- C12H12N2O16Yb2 (P-1, triclinic): r2SCAN+rVV10 distance between the nearest hydrogen and oxygen atoms 0.97 Å, distance between the nearest hydrogen and carbon atoms 1.09 Å, distance between the nearest carbon and oxygen atoms 1.25 Å, distance between the nearest nitrogen and carbon atoms 1.33 Å, distance between the nearest ytterbium and oxygen atoms 2.22 Å
- Ag6CuSe4 (I-42m, tetragonal): r2SCAN distance between the nearest copper and selenium atoms 2.65 Å, distance between the nearest silver and selenium atoms 2.74 Å
- HfNiP (P6_3/mmc, hexagonal): r2SCAN distance between the nearest nickel and phosphorus atoms 2.14 Å, distance between the nearest hafnium and nickel atoms 2.80 Å
- Sn3PS4F3 (R3, rhombohedral): r2SCAN distance between the nearest phosphorus and sulfur atoms 2.04 Å, distance between the nearest tin and fluorine atoms 2.09 Å
- Ti5IrPd4 (P4/mmm, tetragonal): r2SCAN distance between the nearest titanium and iridium atoms 2.68 Å, distance between the nearest titanium and palladium atoms 2.77 Å
- Ir3PtGe6 (R3, rhombohedral): r2SCAN distance between the nearest iridium and germanium atoms 2.42 Å, distance between the nearest platinum and germanium atoms 2.46 Å
- CsRbSnTeS2 (C2/m, monoclinic): r2SCAN+rVV10 distance between the nearest tin and sulfur atoms 2.34 Å, distance between the nearest tin and tellurium atoms 2.68 Å, distance between the nearest rubidium and sulfur atoms 3.24 Å, distance between the nearest cesium and sulfur atoms 3.50 Å
- RhPtSn2 (P-3m1, trigonal): r2SCAN distance between the nearest rhodium and tin atoms 2.69 Å, distance between the nearest platinum and tin atoms 2.74 Å
- Y2Rh4Ga3Ge (P-4m2, tetragonal): r2SCAN distance between the nearest rhodium and gallium atoms 2.42 Å, distance between the nearest rhodium and germanium atoms 2.45 Å, distance between the nearest yttrium and rhodium atoms 3.15 Å
- Co9FeO20 (P-1, triclinic): r2SCAN+U+rVV10 distance between the nearest cobalt and oxygen atoms 1.84 Å, distance between the nearest iron and oxygen atoms 1.86 Å
- NaAg2LuF8 (I422, tetragonal): r2SCAN distance between the nearest silver and fluorine atoms 2.10 Å, distance between the nearest lutetium and fluorine atoms 2.24 Å, distance between the nearest sodium and fluorine atoms 2.40 Å
- Mg2AgZn16 (R3m): r2SCAN shortest Zn–Zn distance 2.52 Å, distance between the nearest silver and zinc atoms 2.72 Å, distance between the nearest magnesium and zinc atoms 3.03 Å